triclinic Cs16Li16Co7BO32 in P1 / r2SCAN+U (remark: the magnetic order is undecided) / largest site-resolved magnetic moment: 2.96 μ_B / magnetization: 0.04 T / energy advantage of parallel spin alignment over the best alternative arrangement: -5 meV per magnetic atom
Fe2NiPd in Pmma / r2SCAN meta-GGA / heat of formation: -0.07 eV/atom
tetragonal Ti2NbAu2 in I4/mmm / optB86b-vdW / heat of formation: -0.34 eV/atom
hexagonal NaTaS2 in P63/mmc / r2SCAN meta-GGA / mean atomic volume: 17.6 Å^3/atom
WFe2Be3 in P6/mmm / DFT (PBEsol) / calculated density: 8.98 g/cc / formation energy ΔEcp relative to the most competing phases: 177 meV per atom / density of states at the Fermi level: 0.64 per eV per atom
MnIrTe in F-43m, (110) surface / r2SCAN meta-GGA / WF: 4.44 eV
trigonal Pt4Ag3Au5 in P-3m1, (0001) slab / the study of adsorption in BEEF-vdW (on RPBE's structures) / σ(E_ads) of OH from the BEEF-vdW ensemble: 0.18 eV
tetragonal Ba2LaSi2O2N2F5 in I-4 / r2SCAN meta-GGA / calculated density: 4.99 g/cc / crystal binding energy relative to isolated atoms: 5.75 eV/atom
TlInS2 in P212121, Cd on In's site / the study of a defect (r2SCAN+rVV10, against HSE06's band edges) / defect formation energy at mid-gap under the most favorable growth conditions: -0.23 eV
cubic RuZnAl2 in Fm-3m / r2SCAN meta-GGA / heat of formation: -0.30 eV/atom
orthorhombic Cd2As2Te in P2221 / r2SCAN meta-GGA / heat of formation: -0.23 eV/atom
triclinic K6Li4Ba5Mg5H30 in P1 / r2SCAN+U ΔSCF, scaled to measurement / predicted lowest Ce³⁺ 4f → 5d excitation energy: 3.09 eV
hexagonal V4Mo2N7 in P63mc / r2SCAN meta-GGA / calculated band-gap energy: 0.00 eV
cubic WRu2Zn in Fm-3m / DFT (PBEsol) / net magnetic moment μ: 0.00 Bohr magnetons per atom
orthorhombic Pd5In2Ge in Pbam / r2SCAN meta-GGA / net magnetic moment μ: 0.00 Bohr magnetons per atom
orthorhombic MoGaAl in Cmcm / HSE06 hybrid DFT / mean atomic volume: 14.9 Å^3/atom
hexagonal LiYMgTe3 in P6322 / r2SCAN+rVV10 / mean specific surface energy of the Wulff polyhedron: 0.61 J m⁻² / fractional area of the dominant set of symmetry-equivalent faces on the Wulff polyhedron: 50 % / Wulff shape flatness: 1 / equilibrium crystal shape (ECS) elongation: 1.08 / sphericity (Wulff construction): 0.96 / E_form (5 nm NP): -1.195 eV/atom
rhombohedral Tl8Ge5O14 in R-3c, (0001) slab / r2SCAN meta-GGA / surface formation energy: 0.40 J m⁻²
orthorhombic SrZn15SeS15 in Pmn21 / r2SCANh / calculated density: 4.12 g/cc / formation energy ΔEcp relative to the most competing phases: 37 meV per atom
trigonal Cd7PdCl12F6 in P312, (0001) slab / r2SCAN+rVV10 / semilocal ionisation potential IP = E_vac − EV: 8.09 eV / semi-local DFT electron affinity (EA): 6.12 eV
orthorhombic praseodymium cuprate in Cmce / r2SCAN meta-GGA (remark: 4f moments left out) / net magnetic moment μ: 0.00 Bohr magnetons per atom
hexagonal Hf2Zr5B4N4 in P63/mmc / r2SCAN meta-GGA / heat of formation: -1.48 eV/atom
Sc6Nb2C7 in Fm-3m, interstitial He / r2SCAN meta-GGA / Eb of one added He atom: -0.59 eV / lattice volume expansion due to a single helium interstitial: 1.8 Å3 / net cell magnetic moment change ΔM for one added He atom: -0.76 μ_B
tetragonal Mn5RhIr4Pd in P4/mmm / r2SCAN meta-GGA / calculated density: 13.78 g/cc / formation energy ΔEcp relative to the most competing phases: 16 meV per atom / crystal binding energy relative to isolated atoms: 5.36 eV/atom / density of states at the Fermi level: 0.61 per eV per atom
tetragonal CoGe4O10 in P42/mnm / r2SCAN+U / calculated density: 6.14 g/cc / formation energy ΔEcp relative to the most competing phases: 41 meV per atom
tetragonal tantalum dioxyfluoride in P4/mbm / r2SCAN meta-GGA / heat of formation: -3.23 eV/atom
tetragonal NiRuGa2 in P4/mmm, (111) slab, sites: 2 / RPA, on RPBE's structures / RPA adsorption energy of CO: -1.80 eV
tetragonal Pr2OBr2 in P-4m2, (001) slab / r2SCAN+rVV10 / surface formation energy: 0.25 J m⁻²
orthorhombic Cu2PdPtO4 in Pnnm / r2SCAN meta-GGA / bulk modulus: 178 GPa
Sn2SiO4 in Cc / r2SCANh / calculated minimum direct band gap: 2.59 eV / calculated band gap including spin-orbit coupling: 2.54 eV / calculated density: 4.78 g/cc / formation energy ΔEcp relative to the most competing phases: 149 meV per atom
monoclinic Mg2MoN3 in C2/m / r2SCAN meta-GGA / calculated density: 5.12 g/cc / formation energy ΔEcp relative to the most competing phases: 151 meV per atom / crystal binding energy relative to isolated atoms: 4.77 eV/atom
tetragonal Sm3Er2Pt2Pb in I-42m / r2SCAN meta-GGA / calculated density: 10.85 g/cc / formation energy ΔEcp relative to the most competing phases: 55 meV per atom / density of states at the Fermi level: 0.83 per eV per atom